Computed values

| compound | symmetry | case | functional | remark | result |
|---|---|---|---|---|---|
| amorphous Si₃N₄ film surface with NH₂ and NH site densities of 4.3 and 4.3 nm⁻², respectively | - | reaction N-H* + Si(nBu)(OH)3 → N-Si(nBu)(OH)2* + H2O (Si(nBu)(OH)3 = butyltrihydroxysilane), 10 Pa gas pressure, 1.16 nm² cell | transition-state theory on rev-vdW-DF2//r2SCAN+rVV10 | this method missed its lab check on sticking probabilities; its edge-sharing tetrahedra may be unusually reactive; one patch of a glass that a learned potential made; the slab has a lower form; with estimated vibrations | log10 of the rate constant of the reaction from the adsorbed state in s⁻¹ (250 °C) -2.1 |
| peroxo species hosting self-trapped holes (charge state +2) in amorphous In-Ga-Zn-O (cation composition 3:2:1) | - | on atoms within a few Å of an O site at the top of the valence band, originally bonded to Ga at 2.01 Å, In at 2.12 Å, In at 2.12 Å, Zn at 2.15 Å, Fermi level at the conduction band minimum, against the perfect film | DFT (r2SCAN) | a learned potential made the glass; not checked against measurements, and a related check on crystals missed; one site in one model; the holes would rather be in the valence band | formation energy (charge +2) 3.06 eV |
| 3C-SiC | F-43m | Er on C's site | DFT (r2SCAN) | this charge state isn't settled | Bader charge of the Er atom (defect charge +1) 1.34 e |
| acetylacetone (enol) adsorbed on bare wurtzite ZnO(10-10) | - | intact molecule, surface coverage 0.75 nm^-2 | rev-vdW-DF2//r2SCAN+rVV10 | at best metastable, as a reacted form is lower in r2SCAN+rVV10 | adsorption energy (negative if bound) -1.28 eV |
| gas-phase ion-pair formation e⁻ + BMe(OMe)2 → B(OMe)2⁺ + CH3⁻ + e⁻ | - | - | ωB97M-V//ωB97X-D3(BJ) | not checked against measurements | thermochemical threshold energy at 0 K 10.42 eV |
| clean Ge(001)-(2×1) surface with Si as the topmost atomic layer | - | reaction SiH3CH3(g) → SiH2CH3* + H* (dissociative adsorption) at the two atoms of one dimer (bare Si and bare Si), 2.56 nm² surface cell | transition-state theory on rev-vdW-DF2//r2SCAN+rVV10 | r2SCAN+rVV10 missed its lab check on barriers | log10 of the rate of crossing the barrier in s⁻¹ (from the gas at 1 Torr, per free site, 300 °C) 2.6; log10 of the rate of crossing the barrier in s⁻¹ (from the gas at 1 Torr, per free site, 400 °C) 2.5; log10 of the rate of crossing the barrier in s⁻¹ (from the gas at 1 Torr, per free site, 500 °C) 2.4; log10 of the rate constant of crossing the barrier in s⁻¹ (from the adsorbed state, 300 °C) 9.3; log10 of the rate constant of crossing the barrier in s⁻¹ (from the adsorbed state, 400 °C) 9.8; log10 of the rate constant of crossing the barrier in s⁻¹ (from the adsorbed state, 500 °C) 10.1 |
| clean (110) facet of W | - | reaction HfCp(NMe2)3 → Hf(C5H5)(NMe2)2* + NMe2* (HfCp(NMe2)3 = (cyclopentadienyl)tris(dimethylamido)hafnium) at a full inhibitor layer of ethanethiol (bound by EtSH → C2H5S* + ½ H2; 6.1 per nm²), less one molecule per cell,, 10 Pa gas pressure, 1.48 nm² cell | transition-state theory on optB88-vdW//r2SCAN+rVV10 | not checked against measurements; from a constrained structure, not a true saddle; the inhibitors move aside, over an unknown barrier; with estimated vibrations | log10 of the rate constant of the reaction from the adsorbed state in s⁻¹ (250 °C) -23.5 |
| the reaction Ni(CH2CHCH2)* → Ni(CH2CHCH)* + H* on Ni/Si-terminated NiSi(111) | - | - | r2SCAN+rVV10//rev-vdW-DF2 | this method puts whole depositions too far uphill | reaction energy (each species adsorbed separately) -0.31 eV |
| α-quartz SiO2(0001) with 9.7 geminal silanols per nm² | - | N atom (in a molecule with no bond to the surface; bonded to 2 H and 2 C; donating 2 H bonds to O) of intact adsorbed HNMe2, coverage 0.70 per nm² | PBEsol ΔSCF on r2SCAN+rVV10 geometries | not checked against measurements | core-level N 1s binding-energy shift (relative to N bonded to H and 2 C in gaseous HNMe2) 1.78 eV |
| amorphous Ga-Zn oxide (Ga:Zn = 5:1) | - | O atom (neighbours Ga at 1.88 Å (which has 4 O), Ga at 1.89 Å (3 O), Ga at 1.95 Å (5 O); 3.02 Å from the defect) at an O vacancy (charge +1; the missing O was bonded to 2 Ga and 1 Zn; nearest metals Ga at 1.9 Å, Ga at 2.0 Å, Zn at 2.5 Å, Ga at 3.0 Å and Ga at 3.2 Å) | LAK on r2SCAN geometries | a learned potential made the glass; this form is never the stable one in HSE06 | net s spin on the atom (in its PAW sphere) 0.007 electrons; net p spin on the atom (in its PAW sphere) 0.043 electrons |
| interstitial of N within the atomic layer of free-standing single-layer WSi₂N₄ | - | - | dielectric-dependent range-separated hybrid r2SCAN | the same atoms are lower as another defect; such values missed their lab check | transition level above valence band (+1/0) 0.40 eV; transition level below conduction band (+1/0) 2.86 eV; transition level relative to the vacuum level (+1/0) -5.39 eV; transition level above valence band (0/-1) 1.41 eV; transition level below conduction band (0/-1) 1.85 eV; transition level relative to the vacuum level (0/-1) -4.38 eV |
| dissociative electron ionisation of an isolated BeCl₂ molecule giving neutral BeCl, Cl⁺ and 2 outgoing electrons | - | - | ωB97M-V//ωB97X-D3(BJ) | not checked against measurements | thermochemical threshold energy at 0 K 18.65 eV |
| a-InGaZnO₄ (cooling rate 3 K/ps) | - | O atom (bonded to 2 In and 2 Zn at 2.00 to 2.21 Å), quenched structure 3, no defects | r2SCAN with semicore states | such values missed their lab check; a learned potential made the glass | quadrupole coupling C_Q of ¹⁷O 3.03 MHz |
| adsorbed MoOBr on silicon-terminated MoSi₂(10-11) (hexagonal polymorph) | - | - | optB88-vdW//rev-vdW-DF2 | the same calculation in rev-vdW-DF2 missed its lab check | adsorption energy (negative if bound) -5.51 eV; formation energy (against Mo(s), HBr(g), H2O(g) and H2(g)) -2.41 eV |
| gaseous CuH(dmap)⁻ | - | singlet, anion of: (1-dimethylamino-2-propoxo)hydridocopper | ωB97X-D3(BJ) | - | Cu-H distance (center to ligand) 1.535 Å; Cu-O distance 1.911 Å; Cu-N distance 2.654 Å; H-Cu-N angle 111 degrees; H-Cu-O angle 172 degrees; N-Cu-O angle 77 degrees |
| aqueous complexation reaction [Ir(H₂O)₆]³⁺ + NO₃⁻ = [Ir(NO₃)(H₂O)₅]²⁺ + H₂O | - | ligand, in any protonation state: nitrate | PBE0-D3(BJ)/SMD//B3LYP-D4 with no outer waters | the same calculation in ωB97M-V/SMD missed its lab check; the method's mean absolute error on like measurements is 8.8 log units | log10 of the binding constant at 25 °C 5.7 |
| SiFI_ads → SiI_ads + F_ads on silicon-terminated NbSi₂(10-12) | - | - | rev-vdW-DF2 | not checked against measurements; a pose with a barely broken bond is lower | reaction energy (each species adsorbed separately) -0.40 eV |
| La3Pt4 | R-3 | r2SCAN structure | r2SCAN + Boltzmann transport with a constant mean free path | this method missed its lab check; the mean Hall coefficient's sign depends on the scattering that is assumed; the bands' parts of the mean Hall coefficient nearly cancel, so unequal scattering could change even its sign | ordinary weak-field Hall coefficient at 295 K (negative if electron-like) (field along a) -5.06 ×10⁻¹⁰ m³/C; ordinary weak-field Hall coefficient at 295 K (negative if electron-like) (field along c) 7.83 ×10⁻¹⁰ m³/C; ordinary weak-field Hall coefficient at 295 K (negative if electron-like) (averaged over directions) -0.766 ×10⁻¹⁰ m³/C |
| the gas-phase dissociative ionization e⁻ + GeMe3Et → GeMe2Et + CH3⁺ + 2 e⁻ | - | - | B2GP-PLYP-D3(BJ)//ωB97X-D3(BJ) | not checked against measurements | thermochemical threshold energy at 0 K 13.17 eV |
| Al(CH₃)Cl₂ on the mixed aluminum/cobalt-terminated CoAl (110) surface | - | - | rev-vdW-DF2 | some starts fell apart, so it may be short-lived | zero-point energy change on adsorption 0 eV; net Bader charge on the adsorbate -0.12 e; work function change on adsorption (one adsorbate per 0.91 nm²) 0.25 eV; highest harmonic wavenumber of the adsorbate 3009 cm-1 |
| solid Al(C16H27N2)(Me)2 (C16H27N2 has SMILES CC(C)(C)C[N-]c1ccccc1NCC(C)(C)C) | - | crystal of discrete molecules packed in P-1, 2 f.u. in the primitive cell | rev-vdW-DF2 | this method missed its lab check on differences between like compounds; this functional's sublimation energies depend on the pseudopotentials | static sublimation energy (no vibrations) 132.2 kJ/mol; sublimation enthalpy at 298 K (estimated as the static energy minus 2RT) 127.3 kJ/mol; energy to separate the crystal into unrelaxed molecules 137.1 kJ/mol; energy change of a free molecule on relaxing from its shape in the crystal -4.9 kJ/mol |
| cubic cobalt disilicide | Fm-3m, no. 225 | freestanding 3.01-nm-thick (110)-oriented thin film, number of atomic layers N = 16 | PBEsol on rescaled r2SCAN geometries | this method missed its lab check on elements' work functions | work function 4.95 eV |
| cubic molybdenum | Im-3m, no. 229 | W dissolved | PBEsol on r2SCAN geometries | the same calculation in r2SCAN missed its lab check on differences between solutes | equilibrium activation energy of diffusion by vacancies, from its most stable site 4.45 eV |
| wurtzite AlN with 8.33% La on the cation sublattice | - | +2% biaxially strained (0001) film, disorder represented by a single Al₄₄La₄N₄₈ SQS, concerted polarization flip through the flat-layered hexagonal structure | r2SCAN+rVV10 | - | volume per cation site (at the transition state) 20.77 Å³; c/a ratio (at the transition state) 1.406; calculated band gap (at the transition state) 2.82 eV |